Computed values

## Ag1 Al6 Co1 Cu2 in P3m1, no. 156
PET-OMat-S (machine-learned potential) results
formation energy: -0.2 eV/atom

## Al8 Cu4 Ir1 Ni2 Ru1 in Immm, no. 71
PBE results
formation energy: -0.5 eV/atom

## Cd2 Hg1 Mg2 S5 in R3m, no. 160
PBEsol results
formation energy: -0.8 eV/atom

## zinc-blende AlAs in F-43m, neutral Al interstitial, 54-atom cell, Al-rich
PBE results
remark: doubtful: it includes the strain energy of another functional's geometry
formation energy: 3.5 eV

## SnGe6C in P3m1, In substituting for Sn, 1 in 4
PBEsol results
remark: doubtful
density of states within about 0.4 eV of the Fermi level: 0.092 states/eV per atom

## Al3 Ga1 N6 Sc2 in Amm2, no. 38, silicon-on-nitrogen substitution (site 4 of 6), 1/12 substitution
r2SCAN results
remark: doubtful: it includes the strain energy of another functional's geometry
substitution energy: 7.6 eV

## Cd3 Mg1 S4 in P21/m, no. 11
PBEsol results
lattice constant a: 6.558 Å
lattice constant b: 3.787 Å
lattice constant c: 12.56 Å
density: 5.296 g/cm³
mean distance to the nearest neighbour: 2.656 Å
β of the conventional cell: 99.98 °

## O2 Zr1 in Ccce, no. 68, neutral zirconium monovacancy, biaxial ε_∥ = +2% on (110), 24 atoms/cell
HSE06@PBE results
theoretical widest gap near the Fermi level: 3.456 eV
theoretical gap between filled and empty levels: 1.393 eV
net spin moment of the cell: 4 μB
largest spin moment on one atom: 0.372 μB
expt.: undoped O2 Zr1 (phase not stated): band gap = 5.8 eV (indirect)

## Hg1 S1 Se1 Zn1 in P3m1, no. 156
MACE-MPA-0 (machine-learned potential) results
volume: 25 Å³/atom

## K2 Se3 in Cmc21, no. 36
r2SCAN+D3(BJ) results
highest zone-centre vibration of the computed cell: 251.5 cm⁻¹

## MnFePtCo in P4mm, (110) surface, 4.1 Å film
r2SCAN results
remark: doubtful: it includes the strain energy of another functional's geometry
surface energy: 2.0 J/m2

## S1 Te1 W1 in Pm, no. 6
optB88-vdW results
theoretical band gap: 0.0 eV

## Ag1 Sn2 in I4/mmm, no. 139, (110) slab, 11.4 Å thick layer
PBEsol results
surface energy: 0.6 J/m2

## Nb1 S2 in P63/mmc, no. 194
PBE+D3(BJ) results
lattice constant a: 3.299 Å
lattice constant c: 11.52 Å
density: 4.802 g/cm³
mean distance to the nearest neighbour: 2.464 Å
mean spacing of the layers: 5.760 Å
expt.: a = 3.31, c = 11.89 Å (2H), density = 4.41 g/cm³ (hexagonal)

## H2 La1 Ni1 Sn1 in P63/mmc, no. 194, (11-20) slab, 8.9 Å thick layer
r2SCAN results
density of states within about 0.2 eV of the Fermi level: 0.458 states/eV per atom

## ferroselite (FeSe2), (100) slab, 16.5 Å thick layer
LDA results
work function: 4.9 eV

## Bi1 Sb3 Sn2 Te8 in Cm, no. 8
GLLB-SC results
mean electron effective mass: 0.12 m_e

## Mo1 Se2, sheet
HSE06 results
electron affinity: 3.6 eV

## CdZnSSe in P3m1, (11-20) surface, 8.1 Å film
PBEsol results
electron affinity: 4.0 eV

## Hf1 O8 Ti2 Zr1 in P2, no. 3, tantalum-on-titanium substitution (site 2 of 2), 1/4 substitution
PBEsol results
substitution energy: 1.4 eV

## Zn6SeTe5 in C2, (100) surface, 19.1 Å film
PW91 results
electron affinity: 3.7 eV

## epsilon-InSe, sheet, 2 layers thick
PBE+D3(BJ) results
hole mass (harmonic mean over directions): 2.341 m_e

## Mo4S6SeTe in Pm, Bi substituting for S (site 5 of 6), 1 in 12
LDA results
remark: doubtful
net spin moment of the cell: 0.000 μB
largest spin moment on one atom: 0.000 μB

## Hf2 S6 Zr1 in C2/m, no. 12
HSE06@PBE results
theoretical smallest direct gap: 1.922 eV

## Sn2S3Te in P3m1, neutral Sn vacancy (next to 6 S), 24-atom cell, from the pure elements
rev-vdW-DF2 results
remark: doubtful: the cell, or its vacuum, may be too small for this result
formation energy: 2.7 eV

## Bi1 Ge1 Sb1 Se4 in R3m, no. 160, sheet, 2 layers thick
LDA results
remark: doubtful
work function: 5.8 eV

## Lu6 Nb1 O14 Ta1 in C2/m, no. 12
PBE results
remark: doubtful
mean electron effective mass: 2.15 m_e

## Al1 As3 In4 P1 Sb1 in P1, no. 1
PBEsol results
formation energy: -0.2 eV/atom

## Ge3Si2 in Cm, Sn substituting for Ge (site 6 of 6), 1 in 18
PBE results
remark: doubtful: it includes the strain energy of another functional's geometry
substitution energy: 0.4 eV

## Se2 Sn1 Te2 Ti1 in Pm, no. 6
rev-vdW-DF2 results
remark: doubtful
density of states within about 0.2 eV of the Fermi level: 0.437 states/eV per atom

## Al1 Ga3 In2 N6 in P31m, no. 157, (10-10) slab, 9.9 Å thick layer
HSE06@PBE results
theoretical band gap: 2.4 eV

## Ge1 Hf2 O8 Si1 in I-4, no. 82, neutral hafnium monovacancy (site 2 of 2), 24-site supercell
PBE results
net spin moment of the cell: 3.999 μB
largest spin moment on one atom: 0.608 μB